crystal  space group  case  method  remark  result
amorphous Zn₂SiO₄ with one added In atom  -  charge q = +1, EF − E_VBM = Eg/2, mean of the per-cell minimum-energy sites  r2SCAN+rVV10 on r2SCAN geometries  not checked against measurements; a learned potential made the glass  E_sol (ref. bulk In) -0.58 eV; solution energy relative to an isolated In atom -3.23 eV
reaction NiCp(NO)* + H* → Ni(NO)* + CpH* on Al-terminated Ni2Al3(10-11)  -  -  r2SCAN+rVV10//rev-vdW-DF2  this method puts whole depositions too far uphill; a ligand is bound by another atom than usual  ΔE_rxn (species adsorbed separately) -0.32 eV
Cu  Fm-3m  Co-Co pair (Co on Cu's site), 108-site supercell  DFT (r2SCAN)  not checked against measurements; a lower filling of the d orbitals may be missing; only an order of magnitude, with no vibrational entropy  base-10 logarithm of the mass-action constant for pair formation at 100 °C (dilute solution, concentrations per host atom) 1.3; base-10 logarithm of the mass-action constant for pair formation at 400 °C (dilute solution, concentrations per host atom) 1.1
amorphous In-Ga-Zn-O (In:Ga:Zn = 4:2:3)  -  Zn atom (bonded to 4 O; 3.84 Å from the defect) at an O vacancy holding one H (charge -1; as H on metal; the missing O was bonded to 1 In, 1 Ga and 1 Zn; nearest metals Ga at 1.8 Å, Zn at 2.5 Å, In at 2.6 Å, Zn at 3.0 Å and In at 3.5 Å)  DFT (r2SCAN)  such values missed their lab check; a learned potential made the glass; it may ionize in a larger cell; metals trap two of the electrons, and in HSE06 such forms are almost never as stable as charge +1  nuclear quadrupole coupling constant C_Q of ⁶⁷Zn 20.2 MHz; EFG asymmetry parameter η 0.20
CuAu-I ordered InGaAs₂  P4̄m2, No. 115  interstitial H atom paired with S on the As site (Hᵢ–S(As)), alternating In and Ga (001) layers (actual alloy largely disordered), q = 0, point group Cs  HSE06 at r2SCAN's lattice  -  H-Ga bond distance at the defect in the 64-site cell with one k-point 1.616 angstrom; S-Ga bond distance at the defect in the 64-site cell with one k-point 2.372 angstrom
zinc on the Ru sublattice at the Σ3 (111)[11̄0] symmetric tilt grain boundary in RuAl with the CsCl structure  -  6.49 at/nm² of solute  LAK + Landauer transport  the same calculation in r2SCAN missed its lab check on pure metals' clean boundaries; may not be converged  excess specific resistance relative to the clean boundary 0.72 fΩ m²; specific resistance 2.25 fΩ m²; average reflection probability R 75.7 %; conductance per area from the Landauer formula 0.3368 ×10¹⁵ S/m²
4H-carborundum  P6₃mc, No. 186  F on the C site paired with Be on the Si site (F(C)–Be(Si)), lowest-energy configuration for each charge state  hybrid DFT (HSE06)  not checked against measurements  change in defect formation energy at -1.5% volumetric strain under hydrostatic deformation, charge state +1, Fermi level at the VBM 32 meV; change in defect formation energy at +1.5% volumetric strain under hydrostatic deformation, charge state +1, Fermi level at the VBM -39 meV; formation energy at -2% (001) biaxial strain relative to the unstrained crystal, charge state +1, Fermi level at the valence band maximum 95 meV; formation energy at +2% (001) biaxial strain relative to the unstrained crystal, charge state +1, Fermi level at the valence band maximum -9 meV; E_form(ε = -1%) − E_form(ε = 0), uniaxial σ ∥ [100], q = +1, EF = EV, lowest-energy orientation 43 meV; E_form(ε = +1%) − E_form(ε = 0), uniaxial σ ∥ [100], q = +1, EF = EV, lowest-energy orientation 3 meV
Zn-Ti co-doped wurtzite AlN with 8.33% Zn and 8.33% Ti on the cation sites  -  +3% biaxially strained (0001) film, disorder represented by a single Al₄₀Zn₄Ti₄N₄₈ SQS, concerted polarization flip through the flat-layered hexagonal structure  DFT (PBEsol)  not checked against measurements  energy barrier for polarization reversal 132.0 meV per formula unit; E_reversed − E_initial (dopants fixed in place) 1.9 meV per formula unit; half the switched polarization along c 113.1 μC cm⁻²
clean (010) face of beta-Ga₂O₃  -  etch step CHF3(g) → CF2 (near the surface, with no covalent bond to it) + F (on 2 Ga) + H (on 1 O) (CHF3 breaking its C-F bond), 1.37 nm² surface cell  r2SCAN+rVV10  other bonds change too; the surface is metastable, as it has a lower form  outward dipole moment of the cell at the TS relative to the unreacted surface 0.18 e Å
(101) surface of α-cristobalite SiO₂ bearing 2.4 trimethylsiloxy and 2.4 OH groups per square nanometer  -  C atom (in a molecule with no bond to the surface; bonded to 2 C; one of 2 alike) of intact adsorbed 3-hexyne, at a coverage of 0.61/nm²  r2SCAN ΔSCF on r2SCAN+rVV10 geometries  not checked against measurements; one of several forms of this termination; at best metastable, as a reacted form is lower  core-level C 1s binding-energy shift (relative to C bonded to 2 C in gaseous hexyne) -0.36 eV; initial-state part of the C 1s shift (relative to C bonded to 2 C in gaseous hexyne) 0.55 eV; final-state (screening) part of the C 1s shift (relative to C bonded to 2 C in gaseous hexyne) -0.91 eV
amorphous In-Ga-Zn-O (In:Ga:Zn = 10:1:1)  -  O atom (neighbours Zn at 2.05 Å (which has 4 O), In at 2.21 Å (5 O), In at 2.22 Å (5 O), In at 2.27 Å (5 O); 1.64 Å from the defect) at an O vacancy (charge +2; the missing O was bonded to 2 In and 1 Zn; nearest metals Zn at 1.9 Å, In at 2.2 Å, In at 2.3 Å, In at 3.2 Å and In at 3.5 Å)  LAK on r2SCAN geometries  such values missed their lab check; a learned potential made the glass  ¹⁷O quadrupolar coupling constant C_Q -1.89 MHz; EFG asymmetry parameter η 0.58
SrF₂(111)  -  reaction Sr* + F* + CH3COOH(g) → Sr(CH3COO)* + HF(g) at a top Sr atom (originally bonded to 7 F), 1.29 nm² surface cell  rev-vdW-DF2//r2SCAN+rVV10  not checked against measurements  ΔE of ligand uptake 0.23 eV
glassy La₂Si₂O₇  -  reaction La-O + NH3 → La-NH2 + H-O of one molecule with one La-O bond, at a representative 2.68 Å La–O bond, with the attacked La coordinated by 7 O, and the leaving O by 1 Si and 3 La at 88°, 102° and 105° to that bond  rev-vdW-DF2 on r2SCAN+rVV10 geometries  not checked against measurements; a learned potential made the glass; other bonds change too; the search is unsure in glasses with a metal; includes a lasting rearrangement of the glass  relative energy ΔE of the reactant complex (free gas + empty glass = 0) 1.02 eV
Ga/Gd co-doped zinc-blende AlN (16.7% Ga and 16.7% Gd, as fractions of cation sites)  -  zero external stress, random alloy modelled by one Al₃₂Ga₈Gd₈N₄₈ SQS  DFT (r2SCAN)  not checked against measurements  unit-cell dimension a 4.545 angstrom
near-interface Ge vacancy in SiO₂/Ge(001)  -  0.8 Å into the Ge from interface 1, at a site bonded to 2 Ge + 2 O  HISS  one site in one model; a metastable level in HSE06; a nearby site is lower; a lower state of another sort isn't counted; includes a wider rearrangement of the stack; the carrier is trapped on other atoms nearby; not converged with the cell's size; the same calculation in HSE06 missed its lab check  trap energy ET − EV for the -1/-2 transition, referenced to the Ge valence band 0.88 eV
the aqueous reaction H2O + SnF3(OSi(OH)3) → Si(OH)4 + SnF3(OH)  -  undissociated molecules at 1 mol/L in pure water, no explicit solvent  r2SCAN-D4/SMD//B3LYP-D4  checked against only a few measurements  Gibbs free energy of reaction at 25 °C -15.1 kJ mol⁻¹
tetragonal MgZnSe₂  P4̄m2, No. 115  Mn on the Mg site (Mn(Mg)), ordered alloy  r2SCAN+rVV10 with HSE06 band edges  this method missed its lab check on levels  E_ZPL (electron capture, initial charge +1) 2.61 eV; Franck-Condon shift dFC for capture of an electron by a center of charge +1 0.27 eV; mean energy of the phonons coupled to electron capture by a center of charge +1 25 meV; S (Huang–Rhys, lower bound) for e⁻ capture at q = +1 10.9; classical barrier for nonradiative electron capture in the +1 charge state 4.99 eV; emission linewidth at 300 K for electron capture by the +1 charge state 0.29 eV
glassy GeSe  -  reaction Ge-Ge + H2S → Ge-SH + H-Ge of one molecule with one Ge-Ge bond, one site selected for a low-lying transition state, d(Ge–Ge) = 2.59 Å, attacked Ge with 3 Se and 1 Ge neighbors, leaving Ge with 2 Se and 2 Ge, ∠ at the latter = 95°, 100° and 168° from this bond  r2SCAN+rVV10  a learned potential made the glass; other bonds change too; a higher saddle may lie on the way  zero-point energy correction to the transition-state energy relative to the free gas and the empty glass -0.02 eV
glassy SrTiO₃  -  reaction Sr-O + HF → Sr-F + H-O of one molecule with one Sr-O bond, lowest-lying among such bonds considered  r2SCAN+rVV10  this method missed its lab check on reaction energies; a learned potential made the glass; the search is unsure in glasses with a metal; the attacked bond doesn't fully break  E(product) − E(empty glass) − E(free molecule) -2.17 eV
cubic ruthenium monosilicide  Pm3̄m, No. 221  unsupported (100) film with a thickness of 3.06 nm, made, 21 atomic layers, symmetric Si termination  PBEsol + non-self-consistent spin-orbit coupling on rescaled r2SCAN geometries  -  DOS at EF 0.265 states/(eV atom)
Si₂Cl₆ adsorbed on (111)-oriented, Ni/Si-terminated NiSi after predeposition of 7.8 Ni atoms per nm²  -  surface cell area 1.16 nm²  optB88-vdW//rev-vdW-DF2  the same calculation in rev-vdW-DF2 missed its lab check on clean surfaces; an adsorbed state may be short-lived  chemisorption or physisorption energy (negative if bound) -1.21 eV
RhSi  Pnma  Br migration by the interstitial mechanism, at rest Br takes a site of Si and pushes that atom out  PBEsol on rescaled r2SCAN geometries  not checked against measurements; the lowest interstitial has a host atom off its site, which may take a high barrier to reach; the small cell strains the interstitial, raising its energy; the small cell strains the saddle, raising its energy; a lower path may have been missed  migration energy Em along [010] excluding zero-point energy 1.84 eV; energy barrier for [010] diffusion with zero-point vibrational energy from r2SCAN 1.83 eV
gaseous Si(OMe)3(OtBu)  -  name: (tert-butoxy)trimethoxysilane  binary-encounter-Bethe (BEB) theory on Hartree-Fock orbitals with an ωB97M-V threshold  this method missed its lab check  peak electron-impact total ionization cross section (TICS) 26.3 Å²
wurtzite ZnO(101̄0) fluorinated to 11.9 F/nm²  -  Cl atom (bonded to 2 Zn of the surface) of reacted AlMe2Cl (split into C2H6Al (on F, O and Zn) and Cl (on Zn)), at a coverage of 0.75/nm²  r2SCAN on r2SCAN+rVV10 geometries  the surface is metastable, as it has a lower form; other products may be lower  Cl Bader charge (ground state) -0.58 e; Bader charge of Cl with the core hole (hole charge included) 0.07 e; Bader electrons gained by the adsorbate upon core-hole creation (overestimates the charge transfer) 0.33